formula	case	theory	remark	result
reaction Ti(CH3CH(CH3)OH)(CH3CH(CH3)O)2N* → Ti(CH3CH(CH3)O)2N* + CH3CH(CH3)OH* on N/Ti-terminated TiN(100)	-	rev-vdW-DF2	-	Ti-O distance in the transition state (breaking bond) 3.67 Å; magnitude of the transition state's imaginary frequency (rigid slab) 49 cm-1; net Bader charge on the adsorbate in the transition state -0.86 e; zero-point correction to the forward barrier -0.02 eV
alpha-Si3N4	substitutional In on the Si site (In_Si), on the 6c site with 4 N neighbours at a mean 1.74 Å	r2SCAN with HSE06 band edges	this method missed its lab check	highest stable charge 1 e
gas-phase dissociation TiCl2(NEt2)⁺ (rearranged) → TiCl2 + NEt2⁺ (rearranged)	-	ωB97M-V//ωB97X-D3(BJ)	not checked against measurements	dissociation energy at 0 K 0.96 eV
InGaZnO4 in the amorphous state	O atom (bonded to 2 In, 1 Ga and 1 Zn; 3.32 Å from the defect) at interstitial H (charge -1; as a hydroxyl; nearest metals Zn at 2.6 Å, Zn at 2.7 Å, In at 2.7 Å, In at 2.9 Å and Zn at 3.4 Å)	r²SCAN	such values missed their lab check; a learned potential made the glass; it may ionize in a larger cell; metals trap two of the electrons, and in HSE06 such forms are almost never as stable as charge +1	quadrupole coupling C_Q of ¹⁷O 1.44 MHz; field-gradient asymmetry η 0.78
diamond cubic Si	pair made of the C interstitial and the O interstitial (C_i–O_i), net spin 1 μB at charge +1 and 0 μB at charge 0	DD-r2SCAN	-	transition level above valence band (+1/0) 0.38 eV; transition level below conduction band (+1/0) 0.77 eV
reaction [Fe(H2O)6]³⁺ + HS⁻ ⇌ [Fe(HS)(H2O)5]²⁺ + H2O in aqueous solution	ligand, in any protonation state: sulfide	r2SCAN-D4/SMD//B3LYP-D4 with no outer waters	the same calculation in ωB97M-V/SMD missed its lab check; the method's mean absolute error on like measurements is 8.8 log units	log10 of the binding constant at 25 °C 24.5
Co(0001) (clean surface)	reaction [C6H17N2Si]* + HfCl4 → Cl* + [C6H17N2Si]HfCl3* at a full inhibitor layer of bis(dimethylamino)dimethylsilane (bound by SiMe2(NMe2)2 → SiC6H17N2* + ½ H2; 0.7 per nm²), 1.47 nm² cell, gas at 10 Pa	transition-state theory on rev-vdW-DF2//r2SCAN+rVV10	not checked against measurements; from a constrained structure, not a true saddle; with estimated vibrations	log10 of the rate constant of the reaction from the adsorbed state in s⁻¹ (250 °C) -2.2
amorphous SiO2 surface with Si-CH3 species at an areal density of 4.1 nm⁻²	N atom (in a molecule with no bond to the surface; bonded to 2 C and Hf; one of 3 alike) of intact adsorbed HfCp(NMe2)3, coverage 0.69 per nm²	HSE06 ΔSCF on r2SCAN+rVV10 geometries	its lab check passed, but had no case like this; one small patch, and a learned potential made the glass	core-level N 1s binding energy (from the vacuum level of the adsorbate-free surface, calibrated to one measured line) 402.14 eV